Calculations on tantalum at an interstitial site (Taᵢ) in MoSi₂ (space group I4/mmm) with r²SCAN (remark: not checked against measurements; may not be converged with the cell's size; it pushes an atom of Mo off its site) yield a heat of solution of Ta from bulk tantalum of 7.45 eV.
With r2SCAN+rVV10, we obtain for Mg adatom on free-standing 1L 1H-WSe₂ with one top-face Se atom exchanged for O (remark: this method missed its lab check) an E_bind at the most favourable binding site, free-atom reference, positive when bound of 0.90 eV, a penetration transition-state energy vs. free atom of 3.52 eV, an energy change on moving one Mg atom from the bulk to its most stable site of 0.92 eV, an energy at the through-sheet saddle point with respect to bulk magnesium of 5.33 eV, an energy of the lowest-energy site referenced to the adatom on the pristine sheet of -0.63 eV and an energy at the through-sheet saddle point with respect to an adatom on the defect-free sheet of 3.78 eV.
With scalar-relativistic LDA, we obtain for the H–La pair (neutral atoms, isolated) (lowest electronic state found, classical scattering by the repulsive part of the potential, by centre-of-mass energy) (remark: not checked against measurements) a diffusion cross section at 100 eV of 1.34 Å², a diffusion cross section at 300 eV of 0.613 Å², a diffusion cross section at 1000 eV of 0.223 Å² and a diffusion cross section at 3000 eV of 0.0737 Å².
With transition-state theory on rev-vdW-DF2//r2SCAN+rVV10, we obtain for the reaction [C6H17N2Si]* + Mo(MeCp)(CO)2(NO) → [C6H17N2Si]Mo(MeCp)(CO)(NO)* + CO (Mo(MeCp)(CO)2(NO) = dicarbonyl(methylcyclopentadienyl)(nitrosyl)molybdenum) at a full inhibitor layer of bis(dimethylamino)dimethylsilane (bound by SiMe2(NMe2)2 → SiC6H17N2* + ½ H2; 2.0 per nm²) on clean (110) surface of molybdenum (1.54 nm² cell, gas at 10 Pa) (remark: not checked against measurements; an unconfirmed saddle; the separated products may be too high; with estimated vibrations) a log10 of the site-normalised net rate (s⁻¹) at 150 °C, parallel reactions not considered of -25.3, a log10 of the site-normalised net rate (s⁻¹) at 250 °C, parallel reactions not considered of -21.4 and a log10 of the site-normalised net rate (s⁻¹) at 350 °C, parallel reactions not considered of -18.7.